Calculated properties

| formula | case | theory | remark | lower principal misfit strain in the electrode fitted to the film (+ tensile, − compressive) [%] | max. principal electrode strain for lattice matching to the film (tensile > 0) [%] |
|---|---|---|---|---|---|
| short-circuited TiC(111)/Hf0.5Zr0.5O2(001)/TiC(111) capacitor with a polar Pca2_1 film and C-terminated electrodes | 8 cation planes thick, ordered alloy, rock-salt TiC strained to fit the film, single domain, polarization counted from cubic fluorite | r²SCAN+rVV10 | not checked against measurements | -1.1 | -0.8 |
| capacitor at V = 0 (film: wurtzite Al0.75Sc0.25N (0001), both electrodes: TaC (111) with Ta termination) | single-domain film of 8 cation layers, zigzag-chain ordering of the minority cation, abrupt interfaces, rocksalt TaC coherently strained to the film | r²SCAN+rVV10 | not checked against measurements | 1.9 | 2.5 |
| short-circuited TaN(111)/Hf0.5Zr0.5O2(001)/TaN(111) capacitor with a polar Pca2_1 film and N-terminated electrodes | single-domain ordered-alloy slab with 8 cation planes, rock-salt-structured TaN strained to match it, abrupt contacts, P = 0 for cubic fluorite | r²SCAN+rVV10 | not checked against measurements | -2.6 | -2.4 |
| orthorhombic (Pca2_1) ZrO2(001) ferroelectric capacitor with Ru(0001) electrodes at zero bias | 8-cation-layer monodomain film, sharp interfaces, hcp Ru electrodes strained to the film lattice, P referenced to cubic fluorite | r²SCAN+rVV10 | not checked against measurements | -5.5 | 3.2 |
| orthorhombic (Pca2_1) HfO2(111) ferroelectric capacitor with Ru(0001) electrodes at zero bias | 4-cation-layer monodomain film, sharp interfaces, hcp Ru electrodes strained to the film lattice, P referenced to cubic fluorite | r²SCAN+rVV10 | not checked against measurements | -0.5 | 2.1 |
| short-circuited W(110)/HfO2(001)/W(110) capacitor with a monoclinic (P21/c) film | 8 cation planes thick, clamped to the polar phase's lattice, twofold axis a along the polar phase's long axis, bcc W strained to fit the film, abrupt single-domain model | r²SCAN+rVV10 | not checked against measurements | -0.1 | 1.7 |
| orthorhombic (Pca2_1) ZrO2(001) ferroelectric capacitor with W(110) electrodes at zero bias | 4 cation monolayers, bcc tungsten epitaxially strained to the film, atomically sharp interfaces, single domain, P measured from cubic fluorite | r²SCAN+rVV10 | not checked against measurements | 0.8 | 2.6 |
| wurtzite AlN(0001) capacitor with short-circuited Al(111) electrodes | 8-cation-layer film, fcc Al electrodes strained to the film's lattice, monodomain, sharp interfaces | r²SCAN+rVV10 | not checked against measurements | -2.9 | -2.9 |
| a shorted capacitor of polar (Pca21) ZrO2 (001) between NiAl(110) electrodes | 8 cation planes thick, CsCl-type NiAl strained to fit the film, abrupt single-domain model, polarization counted from cubic fluorite | r²SCAN+rVV10 | not checked against measurements | -7.8 | -6.1 |
| wurtzite AlN(0001) capacitor with B-terminated TiB2(0001) electrodes under short-circuit boundary conditions | tFE = 8 cation layers, TiB2 (AlB2 type) strained to match the FE, single domain, abrupt metal/FE interfaces | r²SCAN+rVV10 | not checked against measurements | 2.6 | 2.6 |
| short-circuited TiN(111)/HfO2(001)/TiN(111) capacitor with a polar Pca2_1 film and Ti-terminated electrodes | monodomain film of 8 cation layers, rocksalt TiN electrodes strained to the film lattice, sharp interfaces, P relative to cubic fluorite | r²SCAN+rVV10 | not checked against measurements | 0.7 | 1.0 |
| FE Hf0.5Zr0.5O2(001) (Pca2_1) between Si-terminated CoSi2(001) plates with no voltage across them | t = 16 cation layers, ordered alloy, fluorite CoSi2 strain-matched to the film, abrupt monodomain model, P = 0 for cubic fluorite | r²SCAN+rVV10 | not checked against measurements | -5.1 | -1.2 |